r²SCAN+D3(BJ) run on ordered PtS0.5Se1.5 [No. 8], 2D sheet, N = 2 layers finished: cleavage energy = 0.47 J/m^2
vdW-DF2 run on T′-La2CuO4 [I4/mmm], Rh substituting for Cu, 1 in 5 (remark: doubtful: it includes the strain energy of another functional's geometry) finished: substitution energy = 0.45 eV
r²SCAN run on MnCo2 [No. 227], manganese-site chromium (Cr_Mn), 1/8 substitution (remark: doubtful: it includes the strain energy of another functional's geometry) finished: substitution energy = 1.02 eV
r²SCAN run on Fe8Sn [No. 139] (remark: doubtful: it relaxed to a cell whose proportions differ from the given one's by over 8%) finished: N(E) within ~0.2 eV of EF = 0.674 states/eV per atom, spin polarisation in the vicinity of the Fermi level = -51.29 %, largest atomic spin magnetic moment = 2.866 μ_B